DFT results

r²SCAN+rVV10 gives C14H18Cl2CrN2 (P-1) a mean atoms-in-molecules (AIM) basin volume for N of 12.2 Å³, a mean atoms-in-molecules (AIM) basin volume for H of 6.5 Å³, a mean atoms-in-molecules (AIM) basin volume for Cr of 12.6 Å³, a mean atoms-in-molecules (AIM) basin volume for C of 9.6 Å³ and a mean atoms-in-molecules (AIM) basin volume for Cl of 34.6 Å³. r2SCAN meta-GGA predicts that CaYCo4Ge4 (P4/mmm) has an interband contribution to ε2 at 3 eV of 12 and an interband contribution to ε2 at 5 eV of 7.4. r²SCAN+rVV10 gives BaSc2Bi2O (P4/mmm) a resistivity × MFP, worst axis of 94.6 ×10⁻¹⁶ Ω m². r2SCAN meta-GGA predicts that VFeNiSi (F-43m) has an interband contribution to ε2 at 3 eV of 21 and an interband contribution to ε2 at 5 eV of 10. r²SCAN+U predicts that SrAgNiF6 (P21/c) has a local magnetic moment on Ag of -0.53 Bohr magnetons and a local magnetic moment on Ni of 1.66 Bohr magnetons. r²SCAN+rVV10 predicts that Hf2NbTe2 (I4/mmm) has an interband contribution to ε2 at 0.5 eV of 15, an interband contribution to ε2 at 0.75 eV of 18, an interband contribution to ε2 at 1 eV of 18, an interband contribution to ε2 at 1.25 eV of 8.2, an interband contribution to ε2 at 1.5 eV of 6.1 and an interband contribution to ε2 at 2 eV of 11. r2SCAN meta-GGA predicts that HfZrPt6 (P4/mmm) has a R at λ = 450 nm of 59 %, a R at λ = 550 nm of 54 %, a R at λ = 633 nm of 61 % and a R at λ = 650 nm of 62 %. r²SCAN+rVV10 gives C8H10O5 (P21) a Pugh ratio (K/G) of 2.01, a longitudinal wave velocity of 4.10 km s⁻¹, a S-wave velocity VS of 2.24 km s⁻¹, an average elastic wave velocity vm of 2.50 km s⁻¹, a θ_Debye of 368 K and an amorphous limit of the lattice thermal conductivity of 1.2 W m⁻¹ K⁻¹. r²SCAN+rVV10 predicts that C21H14IN (P-1) has an electric field gradient (EFG) Vzz at nitrogen nuclei of -7.76 ×10²¹ V/m², a (Vxx − Vyy)/Vzz at the N site of 0.12, an absolute value of eQV_zz/h at the nitrogen nucleus of 3.83 MHz, a highest ν_NQR(N) of 2.99 MHz, an electric field gradient (EFG) Vzz at iodine nuclei of 108 ×10²¹ V/m² and a (Vxx − Vyy)/Vzz at the I site of 0.10. r²SCAN+rVV10 predicts that KTlIn2Cl8 (I-4) has a hull distance of 29 meV/atom, an E_coh of 3.15 eV/atom, a D_calc of 3.55 g/cc and a formation energy with SOC of -1.542 eV/atom. r²SCAN+rVV10 gives C7H10AgN3O3 (P-1) a me* (DOS) of 7.8 m₀, an effective DOS Nc (T = 300 K) of 5.5e+20 cm⁻³, an energy difference between the first and second conduction bands of 0.20 eV, a hole mass of 11 m₀, a hole DOS effective mass of 6.3 m₀ and a Nv at 300 K of 4e+20 cm⁻³. r²SCAN + SOC gives La(OH)2I (P21/m) a VB spin splitting of 0.00 meV, a spin-splitting coefficient αVB of 0.00 eV Å, a SOC-induced conduction-band spin splitting of 0.00 meV and a spin-splitting parameter α of the conduction band of 0.00 eV Å.